DFT-r2SCAN predicts that I$_{Te}$ in Y$_{4}$GeBi$_{2}$Te [P2/m, no. 10] (substituted fraction x = 1/4) has a density of states within about 0.4 eV of the Fermi level of 0.198 states/eV per atom.
DFT-PBEsol gives the (11$\bar{2}$0) face of V$_{2}$RhC [P6$_{3}$/mmc, no. 194] (5.7 Å thick) a work function of 4.25 eV.
vdW-DF-cx gives Hf$_{2}$Cu$_{2}$Ga [P4/mbm, no. 127] a density of states within about 0.4 eV of the Fermi level of 0.630 states/eV per atom.
DFT-r2SCAN gives the (100) face of ZnIn$_{2}$GeN$_{4}$ [I$\bar{4}$2m, no. 121] (4.8 Å thick) a mean distance to the nearest neighbour of 1.889 Å, a distance between the film's outermost nuclei of 4.363 Å and a shortest distance between two atoms of 1.809 Å.
SG4 gives Ir$_{Mo}$ in Mo$_{2}$Ga$_{2}$C [P6$_{3}$/mmc, no. 194] (substituted fraction x = 1/16) a density of states within about 0.4 eV of the Fermi level of 0.422 states/eV per atom.
r2SCAN+SOC gives Cu$_{Al}^{0}$ (next to 7 Al, 3 Cu and 2 Mo) in TaMoCuAl$_{8}$ [Cm, no. 8] (33-site supercell) (remark: doubtful: the average over energy may be far from the value at the Fermi level itself, and can even change the other way) a density of states within about 0.4 eV of the Fermi level of 0.248 states/eV per atom.
DFT-r2SCAN gives Pb$_{Mo}$ in β-MoGe$_{2}$ (11.1% Pb substitution) a density of states within about 0.4 eV of the Fermi level of 0.300 states/eV per atom.
PET-MAD-S 1.6 (machine-learned potential) predicts that Pb$_{Mg}$ in MgC$_{2}$ [P4$_{2}$/mnm, no. 136] (substituted fraction x = 1/16) has a substitution energy of 3.71 eV.
DFT-PBEsol gives a (11$\bar{2}$0)-oriented film of PtPdNi$_{2}$ (ca. 8 Å thick, outermost palladium exchanged for iron) a work function of 4.69 eV.
DFT-HSE06 predicts that Cs$_{2}$MgPb [Cmcm, no. 63] has a theoretical widest gap near the Fermi level of 0.440 eV and a theoretical gap between filled and empty levels of 0.440 eV.
DFT-HSE06 gives Vac$_{Zn}^{0}$ (site 1 of 5) in CdZn$_{5}$S$_{5}$Te [P3m1, no. 156] (36-site supercell) a theoretical widest gap near the Fermi level of 2.036 eV and a theoretical gap between filled and empty levels of 0.000 eV.
HSE06+D3(BJ) predicts that Re$_{In}$ (site 2 of 2) in epsilon-InSe (substituted fraction x = 1/16) (remark: doubtful) has a substitution energy of 4.33 eV.
PET-OMat-S (machine-learned potential) gives Co2Ni3As2 [Ibam] a formation energy of -0.18 eV per atom.
DFT (LDA) predicts that the (11$\bar{2}$0) face of Hf$_{3}$ZrCN$_{2}$ [R3m, no. 160] (8.0 Å thick) (remark: doubtful: it includes the strain energy of another functional's geometry) has a surface energy of 3.01 J/m².
PET-OMat-S (machine-learned potential) gives the (100) face of WSi$_{2}$C$_{3}$ [Imm2, no. 44] (6.1 Å thick) a surface energy of 1.84 J/m².
DFT-r2SCAN gives Rh$_{2}$ZnSn$_{4}$ [R$\bar{3}$m, no. 166] a formation energy of -0.32 eV per atom.
PET-MAD-S 1.6 (machine-learned potential) gives the (100) face of Ti$_{5}$Zn$_{2}$Al [I4/mmm, no. 139] (4.0 Å thick) a surface energy of 1.95 J/m².
DFT-r2SCAN predicts that the (010) face of Rh$_{2}$CuAl$_{8}$ [C2/m, no. 12] (13.6 Å thick) has a mean distance to the nearest neighbour of 2.529 Å, a distance between the film's outermost nuclei of 11.26 Å and a shortest distance between two atoms of 2.455 Å.
DFT-PBEsol gives Sc3Au2Al4 [C2/m] a volume of 17.9 Å³ per atom.
DFT-PBEsol gives Ru$_{Co}$ (14-fold site) in UCo$_{5}$Si$_{3}$ [P4/mmm, no. 123] (5% Ru substitution) a lattice constant a of 3.771 Å, a lattice constant c of 7.848 Å, a mean distance from the doped site to its 14 nearest neighbours of 2.558 Å and a change in volume per atom of -0.040 %.
WC gives Cd substituting for Si in Nb3Si2 [P4/mbm] (1 in 12) a density of states within about 0.4 eV of the Fermi level of 0.558 states/eV per atom.
DFT-HSE06 predicts that ordered Sr$_{1.25}$Ca$_{0.75}$Ni [P1, no. 1] (remark: doubtful: it includes the strain energy of another functional's geometry) has a formation energy of -0.02 eV per atom.
HSE12s gives As substituting for Sn in Sc4Ru2GaSn [R-3m] (1 in 4) a density of states within about 0.4 eV of the Fermi level of 0.400 states/eV per atom.
optB88-vdW gives a neutral As-on-Te antisite (site 2 of 2) in Sc6GeAs2Te3 [P-1] (36-atom cell, from the pure elements) (remark: doubtful: it includes the strain energy of another functional's geometry) a formation energy of -0.18 eV.